DFT results

DFT (r2SCAN) run on ordered FeRh3Al1.5Ga0.5 (I4mm) finished: density of states within about 0.4 eV of the Fermi level = 0.404 states/eV per atom, spin polarisation near the Fermi level = -45.82 %, highest zone-centre vibration of the computed cell = 362.4 cm⁻¹, largest spin moment on one atom = 3.450 μB, energy of mixing from FeRh3Al2 and FeRh3Ga2 in the P4/mmm structure = 0.332 meV/atom
HISS run on ZrPd2 (Fmmm) finished: density of states within about 0.4 eV of the Fermi level = 0.399 states/eV per atom
BLYP run on In6N3PAs2 (P31m), at 6 GPa finished: density of states within about 0.4 eV of the Fermi level = 0.137 states/eV per atom
SG4 run on WCo2Ga (P4/mmm) finished: density of states within about 0.4 eV of the Fermi level = 0.633 states/eV per atom
rVV10 run on ordered In0.5Ga0.5SbSeTe2 (Pm) finished: density of states within about 0.4 eV of the Fermi level = 0.293 states/eV per atom
hybrid DFT (HSE06) run on W4Nb7Mo (I4/mmm) finished: density of states within about 0.4 eV of the Fermi level = 0.700 states/eV per atom
r²SCAN+D3(BJ) run on ordered HfS1.25Te0.75 (Pm) finished: density of states within about 0.4 eV of the Fermi level = 0.115 states/eV per atom
AM05 run on chromium diboride (P63/mmc) finished: density of states within about 0.4 eV of the Fermi level = 0.394 states/eV per atom
r²SCAN+D3(BJ) run on HfV3S3Se5 (P3m1) finished: density of states within about 0.4 eV of the Fermi level = 0.494 states/eV per atom, spin polarisation near the Fermi level = 80.82 %, largest spin moment on one atom = 1.302 μB
DFT-PBEsol run on Mg3Pb4S7 (R-3m) finished: density of states within about 0.4 eV of the Fermi level = 0.044 states/eV per atom, shear modulus (Hill average) = 34.40 GPa, Young's modulus (Hill average) = 87.79 GPa, elastic constant C11 = 98.38 GPa, elastic constant C12 = 40.92 GPa, elastic constant C13 = 49.75 GPa
DFT (r2SCAN) run on HfZr3Ti2N6 (P-3m1) finished: density of states within about 0.4 eV of the Fermi level = 0.360 states/eV per atom
r²SCAN+SOC run on SrYPt2Zn (F222) finished: density of states within about 0.4 eV of the Fermi level = 0.491 states/eV per atom
HSE06+D3(BJ) run on niobium dioxide (Cm) finished: density of states within about 0.4 eV of the Fermi level = 0.307 states/eV per atom
SCAN+rVV10 run on TaNi3 (Fmmm) finished: density of states within about 0.4 eV of the Fermi level = 0.412 states/eV per atom
AM05 run on CdZn2OTe2 (Imm2) finished: density of states within about 0.4 eV of the Fermi level = 0.076 states/eV per atom
DFT (r2SCAN) run on TaV3Pt4 (I4/mmm) finished: density of states within about 0.4 eV of the Fermi level = 0.723 states/eV per atom, highest zone-centre vibration of the computed cell = 261.7 cm⁻¹, energy of mixing from VPt and TaPt in the P4/mmm structure = 5.693 meV/atom
DFT (r2SCAN) run on HfPd5 (P2/m) finished: density of states within about 0.4 eV of the Fermi level = 0.472 states/eV per atom, highest zone-centre vibration of the computed cell = 212.7 cm⁻¹
DFT (r2SCAN) run on HfZrNbN3 (P-6m2) finished: density of states within about 0.4 eV of the Fermi level = 0.354 states/eV per atom
DFT-PBEsol run on In6BiSbTe4 (C2/m) finished: density of states within about 0.4 eV of the Fermi level = 0.354 states/eV per atom, highest zone-centre vibration of the computed cell = 124.7 cm⁻¹, energy of mixing from In3SbTe2 and In3BiTe2 in the P-3m1 structure = 1.406 meV/atom
DFT (r2SCAN) run on Rh2InSn3 (Fmm2) finished: density of states within about 0.4 eV of the Fermi level = 0.422 states/eV per atom, shear modulus (Hill average) = 53.53 GPa, Young's modulus (Hill average) = 139.9 GPa, highest zone-centre vibration of the computed cell = 224.7 cm⁻¹, Poisson's ratio (Hill average) = 0.307, longitudinal speed of sound in a polycrystal = 4.491 km/s
DFT-PBEsol run on ordered Sr0.25Ca0.75NiC (I-42m) finished: density of states within about 0.4 eV of the Fermi level = 0.447 states/eV per atom, highest zone-centre vibration of the computed cell = 833.0 cm⁻¹, energy of mixing from CaNiC and SrNiC in the P42/mmc structure = 4.802 meV/atom
r²SCAN+D3(BJ) run on ordered TiW0.5Mo0.5SSe3 (Pmm2) finished: density of states within about 0.4 eV of the Fermi level = 0.484 states/eV per atom
HSE03 run on ordered Mg0.5Cd0.5Cu2O3 (Pmm2) (remark: doubtful: a missing or small moment may come from starting with too little spin, or none) finished: density of states within about 0.4 eV of the Fermi level = 0.244 states/eV per atom
hybrid DFT (HSE06) run on Ta2MoN3 (R32) finished: density of states within about 0.4 eV of the Fermi level = 0.298 states/eV per atom, shear modulus (Hill average) = 225.2 GPa, Young's modulus (Hill average) = 563.4 GPa, highest zone-centre vibration of the computed cell = 597.9 cm⁻¹, energy of mixing from MoN and TaN in the P-6m2 structure = -5.735 meV/atom, Poisson's ratio (Hill average) = 0.251